Calculations on the (001) surface of Tl2HgBr4 [C2/m] (22.2 Å film) with HSE06 yield a mean distance to the closest neighbouring atom of 2.861 Å, a vertical distance between the film's topmost and bottommost nuclei of 19.59 Å and a separation of the closest pair of atoms of 2.486 Å.

With PBEsol, we obtain for the (100) surface of Ga2 V1 Zn1 [I-4m2, no. 119] (slab thickness = 9.1 Å) a mean distance to the closest neighbouring atom of 2.569 Å, a vertical distance between the film's topmost and bottommost nuclei of 7.579 Å and a separation of the closest pair of atoms of 2.537 Å.

Calculations on the (11-20) surface of Sc2TeSe [P63/mmc] (7.8 Å film) with r2SCAN yield a mean distance to the closest neighbouring atom of 2.691 Å, a vertical distance between the film's topmost and bottommost nuclei of 6.537 Å and a separation of the closest pair of atoms of 2.591 Å.

With r2SCAN, we obtain for the (110) surface of TiAgCuAl [P4mm] (4.0 Å film) a mean distance to the closest neighbouring atom of 2.589 Å, a vertical distance between the film's topmost and bottommost nuclei of 2.028 Å and a separation of the closest pair of atoms of 2.474 Å.